Simulation summary

Compound  Symmetry  Case  Theory  Remark  Result
Pd2Al3  P-3m1  stoichiometric crystal  RPBE + transition-state theory with r2SCAN vibrations  the same calculation in r2SCAN missed its lab check on diffusion in compounds; a lower path may exist  Arrhenius activation energy at 300 °C of the net-transport (not tracer) diffusivity of Pd (along c) 3.02 eV; log10 of the net-transport (not tracer) diffusivity of Pd in cm²/s at 100 °C (along c) -40.6; log10 of the net-transport (not tracer) diffusivity of Pd in cm²/s at 300 °C (along c) -26.4; log10 of the net-transport (not tracer) diffusivity of Pd in cm²/s at 400 °C (along c) -22.4
palladium monosilicide (PdSi)  Pnma  stoichiometric crystal  PBEsol + transition-state theory with r2SCAN vibrations  the same calculation in r2SCAN missed its lab check on diffusion in compounds; a lower path may exist  Arrhenius activation energy at 300 °C of the net-transport (not tracer) diffusivity of Pd (along c) 2.60 eV; log10 of the net-transport (not tracer) diffusivity of Pd in cm²/s at 100 °C (along c) -37.0; log10 of the net-transport (not tracer) diffusivity of Pd in cm²/s at 300 °C (along c) -24.7; log10 of the net-transport (not tracer) diffusivity of Pd in cm²/s at 400 °C (along c) -21.3
PdAl  P213  stoichiometric crystal  RPBE + transition-state theory with r2SCAN vibrations  the same calculation in r2SCAN missed its lab check on diffusion in compounds  Arrhenius activation energy at 300 °C of the net-transport (not tracer) diffusivity of Pd 3.23 eV; log10 of the net-transport (not tracer) diffusivity of Pd in cm²/s at 100 °C -43.7; log10 of the net-transport (not tracer) diffusivity of Pd in cm²/s at 300 °C -28.5; log10 of the net-transport (not tracer) diffusivity of Pd in cm²/s at 400 °C -24.3
palladium silicide (Pd2Si)  P-62m  stoichiometric crystal  PBEsol + transition-state theory with r2SCAN vibrations  the same calculation in r2SCAN missed its lab check on diffusion in compounds; the crystal distorts easily, so it may depend on the cell; a lower path may exist  Arrhenius activation energy at 300 °C of the net-transport (not tracer) diffusivity of Pd (along c) 2.01 eV